First-principles data

MACE-MPA-0 (machine-learned potential) run on Y2Cu3Zn [Cm] finished: G_Hill = 23.24 GPa, Young's modulus (Voigt–Reuss–Hill average) = 63.01 GPa, Voigt-Reuss-Hill Poisson ratio ν_VRH = 0.356, longitudinal sound speed in the polycrystalline material = 4.018 km s⁻¹, transverse elastic wave velocity in the polycrystal = 1.900 km s⁻¹, θD from elastic constants = 240.0 K
rigid-ion Morse (force field) run on Ca3Sc4O9 [R3] finished: G_Hill = 59.19 GPa, Young's modulus (Voigt–Reuss–Hill average) = 156.8 GPa, elastic modulus C11 = 245.2 GPa, elastic modulus C12 = 110.2 GPa, elastic modulus C13 = 84.83 GPa, elastic modulus C33 = 294.4 GPa
vdW-DF run on Ca3ZnO4 [I4/mmm] finished: G_Hill = 70.28 GPa, Young's modulus (Voigt–Reuss–Hill average) = 172.9 GPa, elastic modulus C11 = 187.4 GPa, elastic modulus C12 = 53.38 GPa, elastic modulus C13 = 68.02 GPa
PET-MAD-S 1.6 (machine-learned potential) run on RhIn2 [Fm-3m] finished: G_Hill = 23.57 GPa, Young's modulus (Voigt–Reuss–Hill average) = 65.65 GPa, Voigt-Reuss-Hill Poisson ratio ν_VRH = 0.393, longitudinal sound speed in the polycrystalline material = 3.915 km s⁻¹, transverse elastic wave velocity in the polycrystal = 1.644 km s⁻¹, θD from elastic constants = 200.3 K